Q: What does r²SCAN give for monoclinic CrRuSi₂ (space group P2₁)?
A: The theoretical density is 6.84 g/cm³, the decomposition energy ΔE_d (compound minus competing phases) is 22 meV atom⁻¹, the cohesion energy is 5.22 eV per atom and the density of states at the Fermi level is 0.11 per eV per atom.

Measurements on BiOF (zavaritskite, P4/nmm) find a density of 9 g/cm³ (measured specific gravity).
Q: What does r²SCAN give for tetragonal bismuth oxide fluoride (BiOF) (space group P4₂/m)?
A: The theoretical density is 7.36 g/cm³, the decomposition energy ΔE_d (compound minus competing phases) is 80 meV atom⁻¹ and the cohesion energy is 3.87 eV per atom.

Q: What does r²SCAN give for triclinic InIrO (space group P1)?
A: The theoretical density is 11.90 g/cm³, the decomposition energy ΔE_d (compound minus competing phases) is 77 meV atom⁻¹, the cohesion energy is 5.12 eV per atom and the density of states at the Fermi level is 0.30 per eV per atom.

Task: estimate the r2SCAN+rVV10 result for triclinic BiOS (space group P1̄).
Answer: theoretical density 7.30 g/cm³, decomposition energy ΔE_d (compound minus competing phases) 28 meV atom⁻¹ and cohesion energy 3.80 eV per atom

Task: estimate the r²SCAN result for Fe2B3 (space group Cmcm).
Answer: theoretical density 6.11 g/cm³, decomposition energy ΔE_d (compound minus competing phases) 110 meV atom⁻¹, cohesion energy 5.68 eV per atom and density of states at the Fermi level 0.36 per eV per atom

Q: What does r2SCAN+rVV10 give for monoclinic Ge₂MoO₇ (space group P2₁)?
A: The theoretical density is 5.78 g/cm³, the decomposition energy ΔE_d (compound minus competing phases) is 41 meV atom⁻¹ and the cohesion energy is 5.34 eV per atom.

Q: What does r²SCAN give for tetragonal FeRhAl₂ (space group P4/mmm)?
A: The theoretical density is 6.84 g/cm³, the decomposition energy ΔE_d (compound minus competing phases) is 34 meV atom⁻¹, the cohesion energy is 4.99 eV per atom and the density of states at the Fermi level is 0.17 per eV per atom.

Task: estimate the r²SCAN result for monoclinic ZnPdScF₇ (space group P2₁/c).
Answer: theoretical density 4.88 g/cm³, decomposition energy ΔE_d (compound minus competing phases) 39 meV atom⁻¹ and cohesion energy 4.44 eV per atom